Relaxed structures from a DFT study of interstitial Ti at the 30° Shockley partial in Ge (Fd-3m)

They can include metastable forms and reference structures, such as a clean host or a free molecule. Learned potentials proposed many of the starting structures, and made any amorphous part.

The defect in the dipole's cell (Ge576Ti, charge +1, net moment 3 μB), relaxed in r2SCAN:
577
Lattice="21.4749 -19.7064 0.976 20.3655 19.7064 -0.8394 0 0 16.0607" pbc="T T T"
Ge 12.513 9.406 -0.338
Ge 28.771 10.255 -0.28
Ge 17.228 6.139 -0.162
Ge 26.494 6.963 -0.191
Ge 26.473 9.413 -0.198
Ge 14.847 10.219 -0.215
Ge 14.905 12.688 -0.18
Ge 21.943 2.86 -0.054
Ge 17.28 3.682 -0.094
Ge 24.244 3.686 -0.083
Ge 24.189 6.14 -0.137
Ge 19.548 6.955 -0.133
Ge 19.53 9.414 -0.147
Ge 21.849 10.233 -0.144
Ge 21.859 12.691 -0.112
Ge 17.234 13.527 -0.113
Ge 24.173 13.514 -0.141
Ge 24.208 15.97 -0.075
Ge 17.297 15.983 -0.047
Ge 19.635 16.813 -0.021
Ge 19.745 -0.417 0.086
Ge 15.2 0.401 0.073
Ge 22.043 0.405 0.061
Ge 12.935 -0.432 0.154
Ge 12.97 -2.902 0.287
Ge 26.884 -2.86 0.26
Ge 29.235 -6.986 0.432
Ge 31.633 -3.555 0.39
Ge 10.748 -6.302 0.461
Ge 31.549 -6.129 0.525
Ge 10.741 -3.896 0.46
Ge 8.411 -7.021 0.585
Ti 33.976 -5.291 0.715
Ge 6.144 -2.896 0.703
Ge 34.047 -2.709 0.844
Ge 6.204 -0.411 0.879
Ge 3.948 0.427 0.977
Ge 41.298 -0.421 1.112
Ge 39.016 0.426 1.176
Ge 4.232 2.885 1.205
Ge 6.601 3.681 1.284
Ge 34.274 -0.295 1.372
Ge 6.643 6.147 1.371
Ge 34.565 3.773 1.499
Ge 34.585 6.212 1.54
Ge 8.993 6.923 1.585
Ge 32.256 3.015 1.719
Ge 29.957 7.015 1.671
Ge 29.943 9.453 1.695
Ge 11.35 10.215 1.652
Ge 9.6 -0.655 1.794
Ge 11.435 2.806 1.755
Ge 13.755 3.664 1.833
Ge 13.714 6.129 1.751
Ge 27.667 6.157 1.804
Ge 16.042 6.952 1.828
Ge 16.035 9.416 1.807
Ge 25.316 10.227 1.819
Ge 25.316 12.677 1.846
Ge 18.459 2.86 1.938
Ge 25.417 2.868 1.925
Ge 20.771 3.679 1.942
Ge 27.71 3.703 1.857
Ge 20.715 6.135 1.884
Ge 23.027 6.955 1.872
Ge 23.005 9.409 1.86
Ge 18.363 10.234 1.856
Ge 18.387 12.695 1.892
Ge 20.712 13.519 1.905
Ge 30.085 -0.392 2.008
Ge 25.55 0.412 2.015
Ge 20.76 15.977 1.981
Ge 23.081 16.808 1.958
Ge 16.287 -0.421 2.134
Ge 23.251 -0.416 2.058
Ge 11.749 0.38 2.134
Ge 18.586 0.406 2.091
Ge 18.768 -16.808 2.196
Ge 21.091 -15.982 2.173
Ge 21.138 -13.524 2.249
Ge 21.066 -3.69 2.208
Ge 16.421 -2.877 2.225
Ge 23.378 -2.87 2.211
Ge 16.527 -12.683 2.307
Ge 23.464 -12.708 2.265
Ge 16.525 -10.234 2.333
Ge 23.477 -10.247 2.297
Ge 18.836 -9.417 2.293
Ge 25.806 -9.435 2.347
Ge 18.81 -6.964 2.28
Ge 25.783 -6.971 2.327
Ge 14.172 -6.164 2.347
Ge 21.123 -6.145 2.268
Ge 14.129 -3.711 2.292
Ge 28.085 -3.674 2.31
Ge 28.106 -6.138 2.431
Ge 9.583 -3.011 2.434
Ge 30.413 -2.821 2.371
Ge 32.22 0.663 2.375
Ge 30.485 -10.299 2.522
Ge 11.896 -9.458 2.457
Ge 11.882 -7.02 2.481
Ge 32.817 -7.025 2.64
Ge 7.257 -6.217 2.613
Ge 7.278 -3.778 2.656
Ge 7.579 0.372 2.803
Ge 35.217 -6.206 2.875
Ge 35.272 -3.684 2.884
Ge 37.636 -2.899 2.947
Ge 2.833 -0.426 2.979
Ge 0.551 0.419 3.04
Ge 37.901 -0.435 3.176
Ge 35.656 0.424 3.303
Ge 7.8 2.819 3.274
Ge 35.705 2.907 3.458
Ge 10.175 6.069 3.63
Ge 33.429 7.016 3.568
Ge 10.172 3.575 3.689
Ge 31.096 3.894 3.696
Ge 31.091 6.3 3.693
Ge 12.512 6.918 3.735
Ge 12.517 9.398 3.696
Ge 28.789 10.239 3.734
Ge 26.506 6.969 3.821
Ge 26.479 9.419 3.816
Ge 14.855 10.213 3.808
Ge 14.951 2.85 3.886
Ge 28.87 2.893 3.862
Ge 17.272 3.676 3.924
Ge 24.253 3.684 3.93
Ge 17.22 6.136 3.855
Ge 24.2 6.139 3.876
Ge 19.542 6.953 3.882
Ge 19.529 9.412 3.867
Ge 21.848 10.234 3.87
Ge 14.917 12.683 3.899
Ge 21.865 12.692 3.901
Ge 17.243 13.524 3.908
Ge 24.183 13.514 3.871
Ge 24.229 15.973 3.936
Ge 28.902 0.421 3.993
Ge 21.951 2.862 3.959
Ge 17.282 15.984 3.989
Ge 19.619 16.812 4.004
Ge 19.794 -0.415 4.088
Ge 26.637 -0.411 4.076
Ge 15.074 0.399 4.122
Ge 22.092 0.408 4.063
Ge 22.221 -16.815 4.173
Ge 17.642 -15.969 4.229
Ge 24.561 -15.988 4.197
Ge 17.593 -3.695 4.232
Ge 24.559 -3.695 4.241
Ge 19.895 -2.869 4.204
Ge 12.767 -0.457 4.233
Ge 17.673 -13.514 4.295
Ge 24.617 -13.527 4.276
Ge 19.989 -12.698 4.267
Ge 26.957 -12.719 4.344
Ge 19.992 -10.24 4.298
Ge 22.312 -9.425 4.301
Ge 15.344 -6.97 4.342
Ge 22.286 -6.967 4.287
Ge 24.605 -6.153 4.318
Ge 17.649 -6.148 4.288
Ge 12.971 -2.904 4.309
Ge 26.874 -2.859 4.279
Ge 13.068 -10.26 4.433
Ge 26.98 -10.249 4.369
Ge 15.367 -9.419 4.351
Ge 29.32 -9.439 4.495
Ge 29.323 -6.956 4.452
Ge 10.7 -6.172 4.485
Ge 10.684 -3.71 4.492
Ge 31.687 -3.602 4.451
Ge 8.408 -7.021 4.602
Ge 31.657 -6.093 4.566
Ge 6.188 -2.926 4.709
Ge 6.401 -0.459 4.825
Ge 34.069 -2.85 4.866
Ge 4.101 0.407 4.942
Ge 32.307 0.647 4.934
Ge 41.234 -0.423 5.174
Ge 38.949 0.417 5.249
Ge 4.255 2.876 5.208
Ge 34.445 -0.415 5.259
Ge 6.616 3.676 5.279
Ge 6.655 6.146 5.375
Ge 34.585 3.788 5.484
Ge 32.29 3 5.603
Ge 34.591 6.223 5.551
Ge 9.001 6.932 5.593
Ge 29.952 7.022 5.74
Ge 29.942 9.457 5.739
Ge 11.342 10.263 5.663
Ge 11.404 2.787 5.786
Ge 13.705 6.112 5.774
Ge 27.661 6.16 5.826
Ge 16.036 6.939 5.849
Ge 16.036 9.404 5.828
Ge 25.314 10.224 5.835
Ge 30.261 -0.364 5.921
Ge 18.464 2.861 5.95
Ge 25.412 2.869 5.948
Ge 13.739 3.643 5.857
Ge 27.703 3.706 5.866
Ge 20.717 6.136 5.895
Ge 23.029 6.954 5.882
Ge 23.004 9.407 5.873
Ge 18.364 10.227 5.872
Ge 18.395 12.688 5.91
Ge 25.311 12.673 5.867
Ge 20.718 13.516 5.919
Ge 20.774 3.681 5.954
Ge 20.77 15.975 5.988
Ge 23.094 16.809 5.965
Ge 16.325 -0.422 6.099
Ge 23.223 -0.417 6.106
Ge 18.614 0.407 6.072
Ge 25.512 0.414 6.08
Ge 18.757 -16.814 6.219
Ge 21.082 -15.982 6.197
Ge 21.064 -3.691 6.225
Ge 16.425 -2.878 6.231
Ge 23.374 -2.871 6.227
Ge 21.133 -13.523 6.268
Ge 16.532 -12.678 6.317
Ge 23.459 -12.702 6.284
Ge 16.526 -10.23 6.348
Ge 23.478 -10.241 6.313
Ge 18.837 -9.416 6.31
Ge 18.808 -6.963 6.3
Ge 25.797 -6.962 6.339
Ge 21.119 -6.146 6.288
Ge 14.134 -3.714 6.313
Ge 28.1 -3.662 6.321
Ge 11.575 0.353 6.258
Ge 11.896 -9.461 6.444
Ge 25.808 -9.427 6.363
Ge 11.886 -7.026 6.444
Ge 14.178 -6.167 6.355
Ge 28.126 -6.133 6.421
Ge 30.434 -2.802 6.378
Ge 30.491 -10.288 6.53
Ge 32.831 -6.957 6.607
Ge 7.25 -6.223 6.634
Ge 9.55 -3 6.583
Ge 7.256 -3.787 6.705
Ge 35.17 -6.15 6.824
Ge 35.227 -3.68 6.892
Ge 2.903 -0.423 6.936
Ge 7.393 0.411 6.927
Ge 37.589 -2.881 6.973
Ge 0.618 0.42 7.01
Ge 37.744 -0.412 7.239
Ge 9.53 -0.649 7.259
Ge 7.765 2.844 7.306
Ge 35.443 0.455 7.359
Ge 35.657 2.922 7.476
Ge 10.166 6.08 7.646
Ge 33.431 7.018 7.582
Ge 10.154 3.586 7.71
Ge 31.154 3.707 7.692
Ge 31.139 6.169 7.698
Ge 12.505 6.932 7.745
Ge 12.514 9.415 7.697
Ge 26.494 6.964 7.838
Ge 26.473 9.413 7.832
Ge 14.853 10.23 7.815
Ge 28.771 10.256 7.751
Ge 14.886 12.701 7.839
Ge 29.067 0.449 7.944
Ge 14.967 2.848 7.899
Ge 28.867 2.897 7.87
Ge 17.281 3.68 7.938
Ge 24.244 3.687 7.947
Ge 17.23 6.137 7.87
Ge 24.189 6.14 7.893
Ge 19.55 6.955 7.898
Ge 19.531 9.413 7.884
Ge 21.85 10.232 7.887
Ge 21.863 12.69 7.918
Ge 17.224 13.52 7.908
Ge 24.176 13.513 7.889
Ge 21.942 2.86 7.976
Ge 17.286 15.981 7.983
Ge 24.21 15.97 7.956
Ge 19.627 16.811 8.008
Ge 19.745 -0.417 8.116
Ge 26.761 -0.408 8.056
Ge 15.201 0.4 8.105
Ge 22.042 0.405 8.091
Ge 22.237 -16.815 8.181
Ge 17.616 -15.979 8.247
Ge 24.575 -15.989 8.201
Ge 17.585 -3.693 8.249
Ge 19.886 -2.871 8.219
Ge 12.936 -0.432 8.184
Ge 17.661 -13.52 8.312
Ge 24.625 -13.528 8.284
Ge 19.98 -12.701 8.284
Ge 19.992 -10.243 8.313
Ge 22.312 -9.424 8.317
Ge 22.292 -6.965 8.3
Ge 17.637 -6.148 8.306
Ge 24.614 -6.148 8.327
Ge 24.564 -3.688 8.253
Ge 12.97 -2.902 8.318
Ge 26.885 -2.861 8.288
Ge 26.965 -12.725 8.352
Ge 26.984 -10.253 8.38
Ge 13.05 -10.242 8.449
Ge 15.36 -9.425 8.367
Ge 15.332 -6.975 8.361
Ge 29.32 -9.436 8.504
Ge 29.321 -6.951 8.457
Ge 10.748 -6.302 8.491
Ge 10.741 -3.896 8.491
Ge 31.665 -3.592 8.477
Ge 8.411 -7.021 8.616
Ge 31.654 -6.089 8.563
Ge 6.146 -2.895 8.734
Ge 34.034 -2.823 8.892
Ge 6.205 -0.41 8.909
Ge 3.95 0.429 9.008
Ge 41.297 -0.423 9.141
Ge 39.013 0.422 9.201
Ge 4.234 2.886 9.235
Ge 6.603 3.685 9.314
Ge 34.259 -0.377 9.376
Ge 6.646 6.152 9.4
Ge 34.562 3.776 9.526
Ge 34.584 6.213 9.57
Ge 8.996 6.935 9.612
Ge 32.258 3.008 9.748
Ge 29.956 7.015 9.702
Ge 29.943 9.453 9.726
Ge 11.343 10.265 9.672
Ge 9.601 -0.655 9.825
Ge 11.435 2.807 9.785
Ge 13.713 6.132 9.78
Ge 27.666 6.159 9.833
Ge 16.035 9.414 9.832
Ge 13.755 3.666 9.864
Ge 27.708 3.705 9.885
Ge 20.716 6.135 9.915
Ge 16.043 6.95 9.859
Ge 23.028 6.954 9.903
Ge 23.005 9.408 9.891
Ge 18.363 10.235 9.887
Ge 25.316 10.227 9.85
Ge 18.388 12.697 9.912
Ge 25.317 12.677 9.878
Ge 20.712 13.519 9.933
Ge 30.087 -0.384 10.04
Ge 25.547 0.413 10.043
Ge 18.46 2.859 9.97
Ge 25.416 2.869 9.954
Ge 20.772 3.679 9.973
Ge 20.759 15.978 10.006
Ge 23.081 16.808 9.988
Ge 23.249 -0.416 10.088
Ge 18.587 0.406 10.122
Ge 18.767 -16.812 10.223
Ge 21.089 -15.983 10.203
Ge 21.064 -3.69 10.236
Ge 23.375 -2.871 10.237
Ge 16.288 -0.422 10.165
Ge 11.75 0.38 10.165
Ge 21.137 -13.525 10.279
Ge 16.526 -12.683 10.337
Ge 23.464 -12.708 10.295
Ge 23.477 -10.247 10.327
Ge 18.835 -9.418 10.323
Ge 18.809 -6.964 10.31
Ge 21.121 -6.146 10.298
Ge 14.129 -3.711 10.323
Ge 28.077 -3.679 10.339
Ge 16.422 -2.877 10.256
Ge 16.524 -10.234 10.363
Ge 25.806 -9.433 10.374
Ge 25.79 -6.97 10.352
Ge 14.172 -6.164 10.378
Ge 28.116 -6.144 10.43
Ge 30.394 -2.813 10.401
Ge 32.237 0.65 10.383
Ge 30.489 -10.284 10.541
Ge 11.896 -9.457 10.488
Ge 11.882 -7.02 10.512
Ge 9.584 -3.011 10.465
Ge 32.834 -6.955 10.604
Ge 7.257 -6.217 10.644
Ge 7.279 -3.778 10.687
Ge 35.178 -6.153 10.793
Ge 7.58 0.373 10.834
Ge 35.242 -3.686 10.875
Ge 37.612 -2.888 10.971
Ge 2.834 -0.426 11.008
Ge 0.551 0.419 11.068
Ge 37.895 -0.43 11.202
Ge 35.64 0.411 11.295
Ge 7.801 2.821 11.303
Ge 35.7 2.895 11.478
Ge 33.429 7.015 11.598
Ge 10.172 3.578 11.718
Ge 31.097 3.892 11.721
Ge 10.174 6.074 11.655
Ge 31.091 6.298 11.722
Ge 12.508 9.417 11.71
Ge 12.509 6.93 11.759
Ge 26.48 9.419 11.846
Ge 14.851 10.212 11.832
Ge 28.789 10.239 11.765
Ge 14.923 12.684 11.784
Ge 14.951 2.85 11.915
Ge 28.867 2.899 11.89
Ge 17.22 6.136 11.885
Ge 24.201 6.139 11.907
Ge 19.543 6.953 11.913
Ge 26.506 6.969 11.851
Ge 19.528 9.413 11.896
Ge 21.848 10.234 11.901
Ge 21.862 12.693 11.931
Ge 17.245 13.529 11.929
Ge 24.181 13.514 11.902
Ge 28.896 0.43 12.017
Ge 21.951 2.862 11.99
Ge 17.273 3.676 11.955
Ge 24.253 3.684 11.961
Ge 17.278 15.99 12.002
Ge 24.228 15.973 11.965
Ge 19.617 16.813 12.029
Ge 19.795 -0.415 12.118
Ge 26.634 -0.41 12.103
Ge 22.092 0.407 12.094
Ge 22.221 -16.815 12.202
Ge 24.561 -15.987 12.226
Ge 19.896 -2.87 12.234
Ge 15.075 0.398 12.153
Ge 17.637 -15.974 12.255
Ge 17.671 -13.518 12.324
Ge 24.618 -13.526 12.306
Ge 19.986 -12.7 12.296
Ge 19.991 -10.242 12.327
Ge 22.311 -9.426 12.33
Ge 22.286 -6.969 12.315
Ge 24.605 -6.153 12.34
Ge 17.649 -6.149 12.319
Ge 17.594 -3.696 12.263
Ge 24.55 -3.696 12.269
Ge 12.972 -2.904 12.34
Ge 26.86 -2.859 12.3
Ge 12.767 -0.457 12.263
Ge 26.958 -12.718 12.372
Ge 26.981 -10.248 12.396
Ge 15.367 -9.42 12.381
Ge 15.344 -6.971 12.373
Ge 13.068 -10.261 12.463
Ge 29.32 -9.436 12.517
Ge 29.323 -6.953 12.463
Ge 10.701 -6.172 12.516
Ge 10.684 -3.71 12.523
Ge 31.676 -3.59 12.469
Ge 8.408 -7.021 12.633
Ge 31.653 -6.08 12.556
Ge 6.187 -2.925 12.739
Ge 34.062 -2.831 12.862
Ge 6.401 -0.459 12.855
Ge 32.304 0.648 12.949
Ge 4.1 0.407 12.972
Ge 41.233 -0.421 13.201
Ge 4.255 2.876 13.237
Ge 34.443 -0.407 13.273
Ge 38.95 0.425 13.269
Ge 6.616 3.675 13.309
Ge 6.654 6.145 13.404
Ge 34.585 3.782 13.507
Ge 32.29 2.998 13.629
Ge 34.592 6.219 13.58
Ge 9.001 6.929 13.621
Ge 11.341 10.258 13.694
Ge 11.404 2.788 13.815
Ge 13.702 6.116 13.798
Ge 29.952 7.021 13.769
Ge 29.943 9.456 13.769
Ge 30.256 -0.352 13.942
Ge 13.738 3.645 13.884
Ge 27.703 3.708 13.896
Ge 20.717 6.136 13.926
Ge 27.661 6.161 13.857
Ge 16.034 6.942 13.877
Ge 23.029 6.954 13.913
Ge 16.033 9.41 13.854
Ge 23.004 9.407 13.903
Ge 18.362 10.228 13.902
Ge 25.314 10.224 13.865
Ge 18.385 12.689 13.937
Ge 25.31 12.673 13.897
Ge 20.712 13.517 13.949
Ge 18.465 2.861 13.981
Ge 25.412 2.869 13.979
Ge 20.774 3.68 13.985
Ge 20.768 15.976 14.015
Ge 23.092 16.809 13.994
Ge 16.325 -0.423 14.13
Ge 23.223 -0.418 14.137
Ge 18.614 0.407 14.103
Ge 25.511 0.414 14.109
Ge 18.757 -16.809 14.246
Ge 21.083 -15.981 14.225
Ge 21.133 -13.522 14.297
Ge 16.532 -12.68 14.346
Ge 23.459 -12.703 14.313
Ge 23.476 -10.242 14.343
Ge 18.837 -9.417 14.34
Ge 18.809 -6.963 14.33
Ge 21.12 -6.147 14.317
Ge 14.135 -3.714 14.344
Ge 21.063 -3.691 14.256
Ge 28.08 -3.659 14.344
Ge 16.426 -2.878 14.262
Ge 23.372 -2.871 14.258
Ge 11.575 0.353 14.287
Ge 16.526 -10.231 14.378
Ge 25.808 -9.429 14.391
Ge 25.789 -6.964 14.365
Ge 14.178 -6.167 14.386
Ge 28.117 -6.129 14.426
Ge 30.405 -2.792 14.372
Ge 11.897 -9.462 14.475
Ge 11.887 -7.026 14.474
Ge 30.488 -10.29 14.551
Ge 32.816 -6.964 14.59
Ge 9.55 -3 14.614
Ge 7.249 -6.223 14.664
Ge 35.242 -6.18 14.741
Ge 7.255 -3.787 14.735
Ge 35.255 -3.618 14.867
Ge 37.617 -2.866 15.002
Ge 2.901 -0.423 14.966
Ge 0.616 0.42 15.039
Ge 7.392 0.411 14.958
Ge 9.529 -0.649 15.289
Ge 37.757 -0.4 15.267
Ge 7.764 2.843 15.337
Ge 35.453 0.455 15.372
Ge 35.658 2.924 15.504
Ge 33.433 7.015 15.612
Ge 10.154 3.584 15.739
Ge 31.155 3.707 15.719
Ge 10.164 6.077 15.676
Ge 31.139 6.169 15.727
Ge 12.505 6.924 15.774
Ge 14.966 2.849 15.928
Ge 28.867 2.898 15.9
Ge 29.069 0.451 15.973
Ge 26.762 -0.407 16.087
Ge 22.236 -16.815 16.21
Ge 24.574 -15.991 16.231
Ge 17.619 -15.979 16.277
Ge 17.661 -13.52 16.342
Ge 24.622 -13.531 16.314
Ge 19.98 -12.701 16.314
Ge 19.992 -10.243 16.343
Ge 22.312 -9.425 16.348
Ge 22.293 -6.966 16.331
Ge 17.638 -6.148 16.336
Ge 17.585 -3.693 16.28
Ge 24.562 -3.687 16.285
Ge 19.887 -2.871 16.251
Ge 26.963 -12.732 16.383
Ge 26.975 -10.261 16.411
Ge 15.361 -9.426 16.397
Ge 15.333 -6.976 16.391
Ge 24.615 -6.147 16.359
Ge 13.051 -10.244 16.48
Ge 29.319 -9.467 16.537
